{"formula": "wurtzite cadmium sulfide", "case": "+2% [0001] uniaxial strain, lateral dimensions fixed", "xc": "AM05", "strain energy per atom [meV atom⁻¹]": 2.404, "applied uniaxial stress (σ > 0 for tension) [GPa]": 1.848}